Relaxed structures from a DFT study of a Ga vacancy near the interface of SiO2 on the polar faces of Al0.25Ga0.75N

They can include metastable forms and reference structures, such as a clean host or a free molecule. Learned potentials proposed many of the starting structures, and made any amorphous part.

A periodic cell (Al20Ga58H6N75O73Si33, charge +4, net moment 1 μB), relaxed in r2SCAN:
265
Lattice="11.4786 0 0 -0.4415 11.4701 0 0.8757 -0.6175 24.9292" pbc="T T T"
N 8.53 7.119 0.497
N 9.409 4.142 0.692
N 3.317 5.626 0.745
N 0.183 6.447 0.703
N 5.499 7.871 0.686
N 1.746 0.462 0.761
N 7.237 1.9 0.837
N 1.026 3.392 0.832
N 6.229 4.847 0.759
N 10.815 9.527 0.793
N 10.331 1.087 0.865
N 4.155 2.557 0.901
N 7.907 10.212 0.926
Ga 10.28 7.688 1.246
Ga 7.023 0.074 1.304
Ga 3.569 0.788 1.3
Ga 11.132 4.672 1.343
Ga 8.021 5.379 1.269
Ga 7.197 8.423 1.336
Al 1.021 10.158 1.297
Al 0.514 1.676 1.428
Ga 9.022 2.386 1.397
Ga 2.821 3.849 1.408
Al 5.049 6.19 1.387
Ga 5.905 3.13 1.492
Ga 1.877 6.607 1.475
Al 9.551 10.812 1.454
N 6.772 0.033 3.219
N 3.717 0.782 3.236
N 10.297 7.684 3.223
N 1.13 9.941 3.165
N 0.626 1.607 3.292
N 8.987 2.357 3.336
N 2.828 3.935 3.341
N 11.183 4.654 3.287
N 8.051 5.401 3.258
N 5.029 6.161 3.297
N 1.981 6.934 3.327
N 7.194 8.425 3.29
N 9.485 10.759 3.319
N 5.915 3.149 3.401
N 4.143 9.16 3.541
Ga 1.941 0.297 3.894
Ga 10.336 1.088 3.948
Ga 4.139 2.597 3.939
Ga 1.045 3.391 3.948
Ga 9.399 4.16 3.933
Al 6.338 4.918 3.927
Ga 0.133 6.429 3.939
Ga 8.536 7.17 3.917
Al 5.489 7.897 3.91
Al 2.364 8.704 3.916
Ga 10.792 9.454 3.885
Ga 7.683 10.214 3.902
Ga 4.596 10.996 3.916
Ga 7.221 1.831 3.953
Al 3.319 5.668 3.953
N 1.95 0.298 5.823
N 6.343 4.918 5.822
N 3.256 5.701 5.835
N 5.446 7.967 5.818
N 2.402 8.694 5.833
N 10.795 9.47 5.829
N 10.338 1.075 5.874
N 7.211 1.788 5.885
N 4.127 2.595 5.872
N 1.012 3.399 5.876
N 9.46 4.165 5.878
N 0.197 6.407 5.892
N 8.551 7.201 5.875
N 7.641 10.276 5.861
N 4.621 10.981 5.881
Al 1.954 6.931 6.441
Al 4.165 9.213 6.444
Al 6.788 0.049 6.492
Ga 3.715 0.799 6.49
Ga 0.631 1.585 6.491
Ga 8.995 2.353 6.467
Ga 5.913 3.132 6.487
Ga 2.797 3.903 6.467
Al 11.197 4.638 6.467
Ga 8.095 5.409 6.518
Ga 5.039 6.19 6.527
Ga 10.318 7.707 6.488
Ga 7.2 8.473 6.502
Ga 1.071 9.997 6.477
Ga 9.445 10.748 6.452
N 1.964 6.925 8.34
N 6.785 0.07 8.386
N 3.688 0.845 8.438
N 0.669 1.541 8.434
N 8.998 2.347 8.389
N 5.881 3.18 8.442
N 2.828 3.875 8.399
N 11.204 4.621 8.354
N 4.199 9.201 8.364
N 1.085 10.063 8.444
N 9.461 10.736 8.398
N 8.049 5.394 8.477
N 5.085 6.208 8.513
N 10.299 7.736 8.465
N 7.152 8.454 8.469
Al 4.135 2.632 8.95
Ga 0.17 6.408 8.9
Ga 2.412 8.733 8.926
Ga 10.33 1.071 8.998
Ga 7.226 1.872 9.033
Ga 9.434 4.125 9.028
Ga 3.308 5.634 9.04
Ga 7.68 10.252 9.018
Ga 4.582 11.01 9.031
Al 1.979 0.34 9.073
Ga 1.058 3.348 9.056
Al 6.328 4.902 9.136
Ga 8.492 7.19 9.063
Ga 10.806 9.533 9.062
Al 5.439 7.977 9.153
N 4.098 2.695 10.785
N 10.329 1.077 10.908
N 0.208 6.457 10.86
N 2.395 8.667 10.86
N 7.726 10.258 10.932
N 2.005 0.359 11.018
N 7.283 1.889 10.985
N 1.011 3.29 11.013
N 9.456 4.086 10.951
N 3.234 5.684 11.023
N 4.554 11.001 11.02
N 6.322 4.898 11.098
N 8.528 7.193 11.053
Al 1.94 6.935 11.176
N 5.376 8.055 11.155
N 10.852 9.523 11.194
Ga 10.326 7.694 11.32
Ga 6.812 0.088 11.518
Ga 3.824 0.973 11.525
Ga 11.223 4.64 11.521
Al 0.578 1.512 11.592
Al 9.046 2.338 11.567
Ga 5.835 3.047 11.584
Ga 1.242 10.031 11.641
Ga 9.437 10.815 11.609
Ga 2.784 3.861 11.675
Ga 8.141 5.344 11.651
Ga 7.225 8.534 11.714
Al 3.981 9.316 11.659
Ga 4.995 6.192 11.814
O 5.096 1.975 13.035
O 2.65 9.762 13.098
O 11.752 0.961 13.22
H 2.806 3.778 13.195
O 11.304 5.318 13.235
O 6.958 -0.128 13.282
O 9.376 2.197 13.268
O 8.611 5.249 13.406
O 7.675 8.896 13.461
O 5.004 6.078 13.639
O 9.113 11.076 13.749
Si 10.334 1.119 13.988
Si 10.007 5.17 14.14
Si 7.542 10.393 14.051
Si 5.225 2.298 14.639
O 3.254 7.726 14.621
Si 2.998 9.313 14.677
O 6.393 3.453 14.766
O 4.39 10.083 14.857
Si 4.142 6.395 14.966
O 9.987 6.66 15.124
O 3.757 2.737 15.153
O 3.004 5.26 15.241
O 10.21 4.104 15.287
H 10.839 7.066 15.344
O 5.685 1.048 15.529
O 10.635 1.523 15.522
O 6.931 10.447 15.555
O 1.179 3.281 15.687
Si 2.723 3.775 15.834
O 7.744 5.63 15.836
O 1.851 9.591 15.785
Si 5.39 10.942 15.803
Si 11.11 2.995 16.056
Si 7.106 4.096 16.075
O 5.047 6.635 16.331
Si 8.781 6.745 16.368
O 8.559 8.334 16.538
O 10.856 9.613 16.551
O 8.169 3.087 16.75
Si 0.912 9.457 17.118
O 5.926 4.325 17.153
O 4.856 10.634 17.282
O 3.01 3.818 17.4
Si 9.437 9.468 17.355
O 10.654 3.137 17.606
O 8.612 10.834 17.609
Si 5.571 5.821 17.67
O 9.46 6.229 17.725
O 1.028 7.992 17.858
Si 9.095 3.03 18.099
O 1.291 10.642 18.164
O 6.939 6.345 18.443
Si 3.118 4.672 18.747
O 4.38 5.701 18.738
Si 5.358 -0.314 18.803
O 9.877 8.995 18.841
Si 8.459 0.123 18.945
O 8.934 1.654 18.899
O 1.799 5.603 18.908
Si 8.427 5.831 18.945
O 4.437 1.001 19.034
O 6.875 0.099 19.073
O 8.592 4.229 19.085
Si 1.354 7.121 19.221
Si 1.595 -0.261 19.695
O 4.47 9.846 19.673
O 3.355 3.523 19.844
O 2.053 1.269 19.919
O 2.611 7.874 19.92
Si 3.544 1.933 20.041
O 11.565 -0.497 20.197
Si 9.909 9.911 20.201
O 8.907 6.576 20.28
O 11.584 6.971 20.264
O 8.574 10.807 20.254
Si 3.257 9.222 20.504
O 2.107 10.333 20.666
Si 10.19 7.191 21.061
O 10.039 8.782 21.333
O 4.317 1.907 21.465
O 5.88 -0.177 21.966
O 3.687 8.857 22.064
Si 5.26 1.193 22.537
O 10.124 6.499 22.557
O 6.227 8.407 22.858
O 5.356 4.302 23.196
Ga 5.647 10.029 23.184
O 11.504 4.307 23.311
O 2.75 4.712 23.348
O 1.642 7.365 23.282
Si 2.641 8.574 23.25
O 1.404 0.951 23.416
O 6.393 2.012 23.362
O 10.095 1.989 23.361
O 8.816 4.25 23.429
O 7.364 6.168 23.402
O 1.788 9.96 23.437
O 9.76 10.59 23.406
O 4.085 0.573 23.624
O 8.68 8.252 23.62
Ga 7.017 3.829 23.713
Ga 1.214 5.602 23.661
Si 8.936 6.637 23.674
O 4.578 6.702 23.701
Ga 11.13 0.608 23.808
Si 10.213 3.514 23.801
Si 2.587 0.019 23.906
Si 4.188 5.121 23.854
Si 6.146 7.201 23.885
Si 8.616 9.756 24.11
O 7.125 10.5 24.273
H 8.05 1.299 24.743
H 1.912 2.783 24.733
H 11.627 8.963 24.7
H 5.172 2.018 24.819
N 3.436 9.066 24.903
N 4.4 9.854 24.9

A periodic cell (Al20Ga58H6N75O73Si33, charge +3), relaxed in r2SCAN:
265
Lattice="11.4786 0 0 -0.4415 11.4701 0 0.8757 -0.6175 24.9292" pbc="T T T"
N 5.64 7.886 0.411
N 8.651 7.178 0.48
N 9.46 4.143 0.612
N 6.297 4.945 0.629
N 0.207 6.49 0.643
N 3.348 5.794 0.72
N 4.726 10.857 0.743
N 7.276 1.914 0.768
N 1.104 3.459 0.788
N 10.827 9.584 0.836
N 4.168 9.892 0.826
N 7.864 10.356 0.793
N 1.961 0.574 0.885
N 10.479 1.125 0.873
N 4.214 2.76 0.873
Ga 8.117 5.427 1.233
Ga 11.181 4.73 1.308
Al 5.113 6.311 1.306
Ga 10.364 7.736 1.294
Ga 7.229 8.513 1.265
Al 1.007 10.28 1.299
Ga 9.104 2.404 1.364
Ga 5.995 3.236 1.442
Ga 2.861 4.041 1.395
Ga 7.081 0.165 1.453
Al 0.62 1.764 1.473
Ga 1.882 6.819 1.454
Al 9.561 10.87 1.451
Ga 3.603 1.153 1.572
N 1.17 10.033 3.148
N 11.227 4.725 3.245
N 8.098 5.471 3.195
N 5.081 6.266 3.216
N 10.337 7.751 3.229
N 7.218 8.514 3.212
N 6.834 0.127 3.303
N 0.685 1.692 3.313
N 9.031 2.421 3.294
N 5.978 3.252 3.345
N 2.877 4.045 3.318
N 2.009 7.046 3.305
N 9.5 10.825 3.299
N 3.792 0.918 3.38
N 4.173 9.263 3.41
Ga 9.447 4.229 3.924
Al 6.381 5.028 3.91
Al 3.361 5.79 3.932
Ga 0.181 6.5 3.95
Ga 8.555 7.253 3.9
Al 5.466 8.045 3.887
Al 2.477 8.822 3.915
Ga 10.835 9.528 3.896
Ga 1.98 0.367 3.954
Ga 10.375 1.154 3.959
Ga 7.268 1.93 3.99
Ga 4.211 2.749 4.013
Ga 1.093 3.486 3.968
Ga 7.722 10.274 3.955
Ga 4.634 10.996 3.98
N 6.377 4.994 5.797
N 3.288 5.787 5.811
N 8.575 7.268 5.84
N 5.487 8.032 5.804
N 2.42 8.765 5.835
N 10.822 9.542 5.818
N 1.98 0.367 5.853
N 10.366 1.141 5.869
N 7.24 1.871 5.899
N 4.167 2.696 5.909
N 1.046 3.477 5.879
N 9.491 4.234 5.856
N 0.225 6.467 5.874
N 7.669 10.333 5.881
N 4.654 11.059 5.922
Al 4.191 9.273 6.45
Al 6.815 0.118 6.525
Ga 3.752 0.874 6.524
Ga 0.659 1.657 6.518
Ga 9.028 2.425 6.491
Ga 5.956 3.225 6.534
Ga 2.824 4.001 6.502
Al 11.224 4.714 6.493
Ga 8.126 5.487 6.538
Ga 5.072 6.272 6.54
Al 1.973 7.009 6.455
Ga 10.344 7.77 6.499
Ga 7.224 8.52 6.54
Ga 1.098 10.05 6.512
Ga 9.477 10.807 6.487
N 1.963 6.97 8.34
N 6.805 0.127 8.407
N 0.686 1.598 8.442
N 9.014 2.402 8.396
N 2.843 3.939 8.417
N 11.217 4.681 8.363
N 10.318 7.787 8.431
N 4.22 9.247 8.367
N 9.479 10.784 8.407
N 3.706 0.909 8.458
N 5.906 3.246 8.468
N 8.072 5.459 8.481
N 5.099 6.257 8.516
N 7.18 8.497 8.489
N 1.1 10.117 8.452
Ga 2.422 8.774 8.935
Ga 10.345 1.119 9.018
Al 4.15 2.696 8.978
Ga 0.156 6.475 8.989
Ga 7.698 10.298 9.046
Al 1.993 0.388 9.099
Ga 7.246 1.923 9.069
Ga 1.064 3.409 9.09
Ga 9.451 4.181 9.061
Ga 3.311 5.705 9.073
Ga 8.555 7.252 9.147
Ga 10.816 9.553 9.125
Ga 4.595 11.054 9.056
Al 6.356 4.97 9.177
Al 5.457 8.024 9.177
N 4.108 2.744 10.804
N 10.324 1.127 10.913
N 0.182 6.49 10.913
N 2.389 8.695 10.853
N 2.018 0.398 11.041
N 7.276 1.922 11.012
N 1.016 3.314 11.027
N 9.455 4.111 10.964
N 3.229 5.734 11.044
N 7.721 10.297 10.957
N 4.551 11.028 11.038
N 6.333 4.945 11.136
N 8.567 7.242 11.082
N 10.854 9.581 11.114
Al 1.905 6.969 11.222
N 5.368 8.08 11.165
Ga 6.812 0.115 11.557
Ga 3.833 1.018 11.556
Al 0.572 1.539 11.616
Al 9.043 2.376 11.601
Ga 5.839 3.091 11.608
Ga 11.218 4.676 11.576
Ga 1.208 10.051 11.621
Ga 9.46 10.836 11.585
Ga 2.775 3.906 11.691
Ga 8.179 5.409 11.709
Ga 7.24 8.538 11.714
Al 3.967 9.334 11.668
Ga 10.357 7.744 11.793
Ga 4.987 6.226 11.855
O 5.053 1.94 13.038
O 2.623 9.676 13.116
O 11.706 0.915 13.218
H 2.833 3.825 13.209
O 6.918 -0.09 13.329
O 9.317 2.117 13.291
O 11.354 5.097 13.329
H 10.557 7.846 13.309
O 8.656 5.191 13.431
O 7.519 8.888 13.488
O 4.915 6.073 13.688
O 9.065 11.013 13.777
Si 10.288 1.049 13.999
Si 7.479 10.381 14.071
Si 10.043 5.18 14.249
Si 5.152 2.226 14.652
Si 2.918 9.24 14.7
O 6.331 3.356 14.817
O 3.173 7.659 14.786
O 4.325 9.997 14.884
Si 4.083 6.325 15.048
O 3.666 2.646 15.131
O 10.022 6.502 15.23
O 10.11 3.959 15.312
O 2.97 5.167 15.335
O 10.601 1.403 15.543
O 5.562 0.973 15.571
O 6.859 10.422 15.59
O 1.11 3.193 15.764
O 1.742 9.599 15.767
Si 5.303 10.87 15.821
Si 2.657 3.67 15.866
O 7.696 5.468 15.966
Si 11.026 2.894 16.075
Si 7.069 3.957 16.136
Si 8.863 6.57 16.332
O 4.999 6.504 16.426
O 8.46 8.153 16.557
O 10.709 9.598 16.596
O 8.071 2.873 16.821
Si 0.778 9.386 17.06
O 5.88 4.163 17.226
Si 9.294 9.298 17.337
O 4.723 10.552 17.306
O 2.997 3.624 17.436
O 10.572 2.947 17.65
Si 5.532 5.659 17.739
O 8.45 10.649 17.709
O 9.402 6.111 17.801
O 0.929 7.914 17.774
Si 9.021 2.849 18.145
O 1.148 10.529 18.182
O 6.859 6.169 18.597
Si 5.158 -0.347 18.799
Si 3.038 4.527 18.75
O 1.735 5.498 18.803
O 4.33 5.507 18.812
O 9.701 8.813 18.846
Si 8.27 -0.021 18.972
O 4.267 0.986 19.024
O 8.847 1.469 18.999
Si 8.382 5.67 18.977
O 6.693 0.016 19.095
O 8.537 4.058 19.131
Si 1.307 7.024 19.084
Si 1.354 -0.411 19.698
O 2.582 7.771 19.769
O 4.237 9.91 19.796
O 3.128 3.404 19.919
O 1.867 1.092 19.979
Si 3.329 1.813 20.074
O 10.822 10.91 20.115
O 11.571 6.905 20.176
Si 9.718 9.737 20.168
O 8.91 6.361 20.357
O 8.242 10.507 20.355
Si 3.023 9.119 20.505
O 1.747 10.089 20.706
Si 10.213 7.061 21.004
O 9.936 8.643 21.315
O 4.067 1.687 21.526
O 6.18 0.103 21.775
O 3.471 8.72 22.035
Ga 6.711 10.122 22.095
Si 5.281 1.231 22.464
O 10.329 6.444 22.558
O 6.248 8.425 22.657
O 1.272 7.455 23.063
O 6.075 2.51 23.159
O 8.925 3.847 23.197
O 2.816 4.976 23.242
O 7.752 6.092 23.243
O 1.793 0.447 23.315
O 10.47 1.8 23.334
O 11.631 4.19 23.262
O 5.396 5.885 23.25
Si 2.64 8.224 23.306
O 7.808 10.737 23.388
Ga 7.194 3.962 23.64
Ga 1.114 5.671 23.557
Si 6.473 7.133 23.603
O 8.76 8.272 23.581
O 10.442 10.26 23.587
O 4.472 0.37 23.692
Si 10.354 3.348 23.722
Si 9.211 6.729 23.683
Ga 11.522 0.466 23.826
Si 3.979 5.716 23.999
Si 8.963 9.812 23.97
Si 3.013 -0.194 24.077
O 2.488 9.581 24.28
O 3.518 7.294 24.36
H 8.154 1.238 24.674
H 1.996 2.858 24.692
H 11.62 9.017 24.743
H 5.15 2.135 24.782

A periodic cell (Al20Ga58H6N75O73Si33, charge +3), relaxed in r2SCAN:
265
Lattice="11.4786 0 0 -0.4415 11.4701 0 0.8757 -0.6175 24.9292" pbc="T T T"
N 5.64 7.885 0.414
N 8.651 7.176 0.486
N 9.46 4.141 0.616
N 6.298 4.944 0.633
N 0.206 6.489 0.648
N 3.349 5.794 0.723
N 4.725 10.857 0.746
N 7.276 1.914 0.772
N 1.104 3.459 0.793
N 10.827 9.583 0.841
N 4.169 9.891 0.829
N 7.864 10.355 0.797
N 1.962 0.574 0.89
N 10.479 1.124 0.878
N 4.215 2.76 0.877
Ga 8.117 5.426 1.238
Ga 11.181 4.729 1.313
Al 5.113 6.311 1.309
Ga 10.364 7.735 1.299
Ga 7.229 8.512 1.27
Al 1.007 10.28 1.303
Ga 9.104 2.403 1.369
Ga 5.995 3.235 1.447
Ga 2.861 4.041 1.399
Ga 7.082 0.165 1.458
Al 0.62 1.763 1.478
Ga 1.882 6.82 1.457
Al 9.562 10.869 1.456
Ga 3.603 1.152 1.576
N 11.226 4.724 3.25
N 8.098 5.471 3.2
N 5.08 6.266 3.22
N 10.337 7.75 3.234
N 7.218 8.514 3.216
N 1.17 10.032 3.153
N 6.834 0.126 3.307
N 0.685 1.691 3.319
N 9.031 2.42 3.299
N 5.978 3.251 3.349
N 2.876 4.044 3.322
N 2.009 7.046 3.309
N 9.499 10.824 3.304
N 3.792 0.918 3.385
N 4.173 9.262 3.415
Ga 9.447 4.228 3.929
Al 6.38 5.028 3.915
Al 3.36 5.789 3.936
Ga 8.555 7.252 3.905
Al 5.466 8.044 3.892
Al 2.476 8.821 3.919
Ga 10.835 9.527 3.901
Ga 1.98 0.366 3.959
Ga 10.374 1.154 3.964
Ga 7.267 1.929 3.995
Ga 4.211 2.748 4.017
Ga 1.093 3.486 3.973
Ga 0.18 6.5 3.954
Ga 7.722 10.273 3.959
Ga 4.634 10.995 3.985
N 6.376 4.993 5.802
N 3.288 5.786 5.815
N 8.574 7.267 5.845
N 5.487 8.031 5.809
N 2.42 8.763 5.84
N 10.821 9.541 5.823
N 1.98 0.366 5.858
N 10.366 1.14 5.874
N 7.239 1.87 5.904
N 4.167 2.695 5.914
N 1.045 3.476 5.883
N 9.491 4.233 5.861
N 0.225 6.466 5.879
N 7.669 10.332 5.886
N 4.654 11.058 5.926
Al 6.814 0.117 6.53
Ga 3.752 0.873 6.529
Ga 0.658 1.656 6.523
Ga 9.028 2.424 6.496
Ga 5.956 3.224 6.539
Ga 2.824 4 6.506
Al 11.223 4.713 6.497
Ga 8.126 5.485 6.542
Ga 5.071 6.271 6.544
Al 1.972 7.008 6.46
Ga 10.343 7.769 6.504
Ga 7.223 8.519 6.544
Al 4.19 9.273 6.454
Ga 1.097 10.049 6.516
Ga 9.476 10.806 6.492
N 1.963 6.969 8.345
N 6.804 0.126 8.412
N 0.685 1.597 8.447
N 9.013 2.4 8.4
N 2.842 3.938 8.421
N 11.216 4.68 8.367
N 10.317 7.785 8.436
N 4.219 9.246 8.372
N 9.478 10.783 8.412
N 3.705 0.907 8.463
N 5.905 3.245 8.473
N 8.071 5.457 8.485
N 5.099 6.256 8.521
N 7.179 8.495 8.494
N 1.1 10.115 8.456
Ga 2.421 8.772 8.94
Ga 10.344 1.117 9.022
Al 4.149 2.695 8.983
Ga 0.156 6.474 8.993
Al 1.992 0.387 9.103
Ga 7.245 1.922 9.074
Ga 1.063 3.407 9.095
Ga 9.45 4.18 9.066
Ga 3.31 5.704 9.078
Ga 10.815 9.551 9.13
Ga 7.698 10.297 9.05
Ga 4.595 11.053 9.061
Al 6.355 4.969 9.182
Ga 8.555 7.25 9.152
Al 5.456 8.022 9.181
N 4.107 2.743 10.809
N 10.323 1.125 10.917
N 0.182 6.489 10.918
N 2.388 8.694 10.857
N 2.017 0.397 11.046
N 7.275 1.92 11.017
N 1.015 3.313 11.032
N 9.454 4.109 10.968
N 3.228 5.733 11.049
N 7.72 10.295 10.962
N 4.55 11.027 11.043
N 6.332 4.944 11.141
N 8.566 7.241 11.087
N 10.853 9.579 11.118
Al 1.904 6.967 11.226
N 5.367 8.079 11.169
Ga 6.811 0.113 11.562
Ga 3.833 1.017 11.56
Al 0.571 1.537 11.621
Al 9.042 2.374 11.606
Ga 5.838 3.089 11.612
Ga 11.217 4.674 11.581
Ga 1.207 10.049 11.625
Ga 9.459 10.834 11.589
Ga 2.774 3.905 11.695
Ga 8.179 5.407 11.714
Ga 7.239 8.537 11.719
Al 3.966 9.332 11.673
Ga 10.356 7.742 11.798
Ga 4.987 6.224 11.86
O 5.051 1.938 13.043
O 2.622 9.671 13.121
O 11.705 0.913 13.223
H 2.832 3.823 13.214
O 6.917 -0.092 13.334
O 9.316 2.115 13.295
O 11.352 5.094 13.334
H 10.556 7.844 13.314
O 8.654 5.188 13.436
O 7.518 8.886 13.493
O 4.913 6.074 13.693
O 9.064 11.011 13.781
Si 10.287 1.047 14.003
Si 7.478 10.379 14.076
Si 10.041 5.177 14.255
Si 5.15 2.223 14.657
Si 2.916 9.238 14.707
O 6.328 3.353 14.823
O 3.171 7.657 14.797
O 4.323 9.996 14.89
O 3.663 2.642 15.135
Si 4.082 6.323 15.054
O 10.02 6.499 15.236
O 10.109 3.957 15.318
O 2.969 5.163 15.34
O 10.6 1.4 15.547
O 5.561 0.971 15.576
O 6.857 10.42 15.595
O 1.109 3.19 15.771
O 1.739 9.598 15.772
Si 5.302 10.868 15.826
Si 2.655 3.666 15.871
O 7.695 5.463 15.972
Si 11.024 2.891 16.081
Si 7.067 3.953 16.143
Si 8.861 6.565 16.338
O 4.998 6.498 16.433
O 8.457 8.148 16.563
O 10.705 9.595 16.603
O 8.069 2.867 16.826
Si 0.775 9.383 17.066
O 5.879 4.158 17.233
Si 9.29 9.293 17.343
O 4.723 10.549 17.311
O 2.998 3.621 17.441
O 10.57 2.941 17.656
Si 5.531 5.654 17.746
O 8.445 10.643 17.717
O 9.4 6.107 17.807
O 0.927 7.911 17.779
Si 9.019 2.844 18.151
O 1.144 10.526 18.188
O 6.858 6.165 18.604
Si 5.154 -0.349 18.804
Si 3.036 4.523 18.755
O 1.733 5.494 18.806
O 4.329 5.501 18.82
O 9.697 8.809 18.853
Si 8.266 -0.026 18.978
O 4.264 0.985 19.027
O 8.844 1.464 19.005
Si 8.381 5.665 18.983
O 6.689 0.01 19.105
O 8.536 4.053 19.137
Si 1.306 7.02 19.089
Si 1.35 -0.416 19.705
O 2.581 7.766 19.774
O 4.229 9.909 19.801
O 3.122 3.4 19.924
O 1.866 1.085 19.988
Si 3.328 1.809 20.08
O 10.817 10.907 20.12
O 11.57 6.901 20.181
Si 9.715 9.731 20.174
O 8.91 6.356 20.363
O 8.236 10.501 20.363
Si 3.019 9.114 20.511
O 1.739 10.079 20.712
Si 10.212 7.056 21.01
O 9.935 8.638 21.32
O 4.069 1.685 21.529
O 6.182 0.102 21.781
O 3.469 8.715 22.041
Ga 6.721 10.123 22.091
Si 5.283 1.23 22.468
O 10.329 6.44 22.564
O 6.253 8.427 22.659
O 1.268 7.456 23.07
O 6.076 2.51 23.163
O 8.926 3.847 23.202
O 2.815 4.979 23.245
O 7.752 6.091 23.247
O 1.794 0.448 23.32
O 10.47 1.799 23.339
O 11.633 4.187 23.267
O 5.393 5.891 23.252
Si 2.637 8.224 23.312
O 7.813 10.737 23.391
Ga 7.196 3.96 23.644
Ga 1.113 5.67 23.562
Si 6.474 7.135 23.605
O 8.763 8.27 23.587
O 10.445 10.257 23.593
O 4.472 0.37 23.696
Si 10.355 3.346 23.727
Si 9.21 6.726 23.689
Ga 11.522 0.465 23.831
Si 3.978 5.718 24.003
Si 8.966 9.81 23.975
Si 3.014 -0.194 24.082
O 2.487 9.581 24.285
O 3.514 7.294 24.369
H 8.154 1.237 24.679
H 1.995 2.856 24.697
H 11.621 9.016 24.749
H 5.151 2.135 24.786
